DFT results

* hexagonal YPt₂B (space group P6₂22, hexagonal): r2SCAN density ρ 12.49 g/cm3, energy above the lowest-energy combination of other phases -84 meV atom⁻¹, E_coh 6.50 eV per atom, electronic density of states at the Fermi level N(EF) 0.20 per eV per atom
* rhombohedral KLa₂ThSb₂Te₂ (space group R3̄m, rhombohedral): r2SCAN+rVV10 E_surf for the lowest-energy termination of the most easily formed face 0.50 J/m²
* (221) orthorhombic Pt₅Ga₃ surface (space group Cmmm, orthorhombic): RPBE adsorption energy of atomic oxygen at the GGA-RPBE level 0.99 eV, CO adsorption energy using the revised PBE functional of Hammer, Hansen and Nørskov -1.27 eV, RPBE-calculated ΔE_ads(O) − ΔE_ads(CO) 2.26 eV
* tetragonal ordered In₀.₂Ga₀.₈Sb (space group I4̄, tetragonal): HSE06 calculated E_gap 0.6 eV
* CsTa9GaTe4 (space group P4/mmm), (001) surface: r2SCAN (remark: on (001), nearest to Ta and Te) kinetic barrier to dissociative adsorption of H₂ gas with the r2SCAN meta-GGA 1.61 eV, energy of the H₂ dissociation transition state with the r2SCAN functional 1.61 eV
* tetragonal Al₁₂C₅S₈ (space group I4̄, tetragonal): r2SCAN+rVV10 density ρ 2.64 g/cm3, E_coh 5.15 eV per atom
* hexagonal HgBe₃Te₄ (space group P6₃mc, hexagonal): r2SCAN shear modulus G 31 GPa, E-modulus 77 GPa
* monoclinic Cu₄NiPt₄IrTe₁₁I₄ (space group C2/m, monoclinic): r2SCAN+rVV10 density ρ 8.11 g/cm3, energy above the lowest-energy combination of other phases 89 meV atom⁻¹, E_coh 3.72 eV per atom, electronic density of states at the Fermi level N(EF) 0.26 per eV per atom